First-principles data

When Ba1 Cd1 Sr2 Te4 (P2/m) is calculated with PBEsol (remark: without LO-TO splitting), the highest zone-center phonon frequency is 151 cm-1. When Ag5 Mg3 (C2/m) is calculated with PET-OMAD-S (machine-learned potential) (remark: without LO-TO splitting), the highest zone-center phonon frequency is 276 cm-1. When FePd3Cu (Cmcm) is calculated with EAM (force field) (remark: without LO-TO splitting), the highest zone-center phonon frequency is 232 cm-1. When Al1 Co2 Nb2 (Immm) is calculated with PBEsol (remark: without LO-TO splitting), the highest zone-center phonon frequency is 434 cm-1. We ran GFN1-xTB (tight binding) on Al4 As1 N1 P2 (P3m1) (remark: without LO-TO splitting) and found that its highest zone-center phonon frequency is 505 cm-1. When La2Rh3Zn (R-3m) is calculated with HSE06 (remark: without LO-TO splitting), the highest zone-center phonon frequency is 261 cm-1. When Br4 C1 N2 S3 (Pna2<sub>1</sub>) (at 3 GPa) is calculated with PET-OMAD-S+D3(BJ) (machine-learned potential) (remark: without LO-TO splitting), the highest zone-center phonon frequency is 1341 cm-1. We ran SevenNet-l3i5 (machine-learned potential) on Nb6 Pb1 S16 (Amm2) (remark: without LO-TO splitting) and found that its highest zone-center phonon frequency is 442 cm-1. When Ba3 Y1 Zn4 (P4/mmm) is calculated with SevenNet-0 (machine-learned potential) (remark: without LO-TO splitting), the highest zone-center phonon frequency is 115 cm-1. When Au1 Cu1 K2 Se2 (C2/m) is calculated with PET-OMAD-S+D3(BJ) (machine-learned potential) (remark: without LO-TO splitting), the highest zone-center phonon frequency is 325 cm-1. When ordered In<sub>0.5</sub>Ga<sub>0.5</sub>Bi (P3m1) is calculated with PBEsol (remark: without LO-TO splitting), the highest zone-center phonon frequency is 174 cm-1. When Fe1 Ru1 Ta1 Tl1 (F-43m) is calculated with PBEsol (remark: without LO-TO splitting), the highest zone-center phonon frequency is 227 cm-1.